{"compound": "Br4 Ca3 Sn1 Te2", "space_group": "R3m", "method": "HSE06+D3", "theoretical Eg (direct) [eV]": 2.41, "mass density [g cm⁻³]": 4.34, "E_hull (compound itself excluded from the hull) [meV atom⁻¹]": 35}
{"compound": "Al1 Co1 Si6", "space_group": "R3̄", "method": "r2SCAN", "mass density [g cm⁻³]": 3.51, "E_hull (compound itself excluded from the hull) [meV atom⁻¹]": 152, "E_coh [eV atom⁻¹]": 4.55}
{"compound": "Al8 F3 Mg1 N1 O13", "space_group": "P1̄", "method": "r²SCAN+rVV10", "remark": "the magnetic order is undecided", "maximum local magnetic moment [μ_B]": 0.10, "magnetisation μ0M [T]": 0.04, "abs((N_↑ − N_↓)/(N_↑ + N_↓)) at EF [%]": 59}
{"compound": "B4 Nb1 Sc1", "space_group": "P6/mmm", "system": "(101̄2) face", "method": "r2SCAN", "work function φ [eV]": 4.09}
{"compound": "Ga2 P4 Sr3", "space_group": "C2/c", "method": "r2SCAN", "incompressibility [GPa]": 54}
{"compound": "Cs3 I1 S4 Si1 Sr1", "space_group": "P2₁", "method": "r2SCAN", "incompressibility [GPa]": 10}
{"compound": "VB3", "space_group": "R-3m", "method": "r2SCAN", "r2SCAN square-wire resistivity ρ (w = 8 nm, T = 300 K) [uOhm cm]": 52.5}
{"compound": "Ag2HgSnTe4", "space_group": "I-4", "method": "r²SCAN+rVV10", "mass density [g cm⁻³]": 6.51, "E_hull (compound itself excluded from the hull) [meV atom⁻¹]": 16, "E_coh [eV atom⁻¹]": 2.71}
{"compound": "C1 Os1 Tc2", "space_group": "P6̄m2", "method": "r2SCAN", "mass density [g cm⁻³]": 13.82, "E_hull (compound itself excluded from the hull) [meV atom⁻¹]": 14, "E_coh [eV atom⁻¹]": 7.13, "DOS(EF) [per eV per atom]": 0.45}
{"compound": "O4 Sb1 Sc1", "space_group": "Pnc2", "method": "r2SCAN", "r2SCAN phonon thermal conductivity in the a direction at 300 K from Boltzmann transport theory [W/m·K]": 17.58, "r2SCAN lattice thermal conductivity κL in the b direction at 300 K from the phonon Boltzmann equation [W/m·K]": 19.70, "lattice thermal conductivity κL in the c direction at 300 K from the phonon BTE with the r2SCAN functional [W/m·K]": 18.20, "mean free path above which phonons carry half of the heat at 300 K (Boltzmann transport, r²SCAN) [nm]": 72.6, "average lattice thermal conductivity κL at 300 K without isotope scattering (Boltzmann transport equation, r2SCAN) [W/m·K]": 18.58, "r2SCAN BTE 4ph share of heat-carrying phonon scattering at T = 300 K [%]": 2.1}
{"compound": "Si2P2S", "space_group": "Cmc21", "method": "r2SCAN", "r2SCAN electronic dielectric constant": 8.56}
{"compound": "Cr3 O28 Sb4 Tm9", "space_group": "P2", "system": "temperature: 300", "method": "r²SCAN+U", "remark": "without scattering by spins", "phonon thermal conductivity κph in the direction where it is highest, from the Boltzmann equation with r2SCAN+U at 300 K [W/m·K]": 1.93, "average κL at 300 K without isotope scattering (r2SCAN+U, phonon BTE) [W/m·K]": 1.58, "κph,a (300 K, r2SCAN+U BTE) [W/m·K]": 1.57, "b-axis κL at 300 K from the phonon BTE with r2SCAN+U [W/m·K]": 1.27, "lattice thermal conductivity along the c axis at 300 K (BTE, r2SCAN+U) [W/m·K]": 1.90}